| Compound | Space group | Functional | Remark | Energy relative to the composition-weighted average of BaSr<sub>2</sub>CaSe<sub>4</sub> and BaSr<sub>2</sub>CaS<sub>4</sub> in their P2/m forms [meV/atom] |
|---|---|---|---|---|
| BaSr2CaSe3S | Pm | SG4 | doubtful: it includes the strain energy of another functional's geometry | 10.73 |
| CaSr<sub>2</sub>BaSeS<sub>3</sub> | Pm | LDA | doubtful: it includes the strain energy of another functional's geometry | 11.34 |